Simulation summary

- α-cristobalite SiO2(101) surface with 4.9 single silanol groups per nm², N atom (in a molecule with no bond to the surface; bonded to 2 H and C; accepting an H bond from O, donating an H bond to O) of intact adsorbed MeNH2, adsorbed at an areal density of 0.61/nm²: r2SCAN+rVV10 shortest bond length N-H 1.01 Å, longest bond length N-H 1.02 Å, bond length N-C 1.47 Å, hydrogen-bond length from H to its acceptor (accepted from O) 1.52 Å, hydrogen-bond length from H to its acceptor (donated to O) 2.24 Å, height above the adsorbate-free surface's top heavy atom 1.4 Å
- β-Si3N4(10-10) surface with 4.5 NH2 and 4.5 NH groups per nm², surface N atom (bonded to 2 H, and to O of the adsorbate; donating an H bond to N; 0.3 Å above the adsorbate-free surface's top heavy atom) beside reacted O2 (split into O (on Si) and H2NO (with NH2 from the slab, with no bond to the surface)), adsorbed at an areal density of 0.76/nm²: r2SCAN+rVV10 (remark: other products may be lower) shortest bond length N-H 1.02 Å, longest bond length N-H 1.06 Å, bond length N-O (to the adsorbate) 1.24 Å, hydrogen-bond length from H to its acceptor (donated to N) 1.77 Å
- clean InP(110) slab, N atom (bonded to 3 H, and to In of the surface) of intact adsorbed NH3, adsorbed at an areal density of 0.68/nm²: r2SCAN+rVV10 shortest bond length N-H 1.01 Å, longest bond length N-H 1.02 Å, bond length N-In (to the surface) 2.33 Å, height above the adsorbate-free surface's top heavy atom 1.2 Å
- (111) surface of TiN with a full NH overlayer where the next nitrogen layer would lie, surface N atom (bonded to 2 H and 3 Ti; donating an H bond to Br; 0.2 Å above the adsorbate-free surface's top heavy atom) beside reacted HBr (split into Br (with no bond to the surface) and H (on N)), adsorbed at an areal density of 1.08/nm²: r2SCAN+rVV10 (remark: an idealized termination; other products may be lower) shortest bond length N-H 1.02 Å, longest bond length N-H 1.05 Å, shortest bond length N-Ti 2.14 Å, longest bond length N-Ti 2.30 Å, hydrogen-bond length from H to its acceptor (donated to Br) 2.25 Å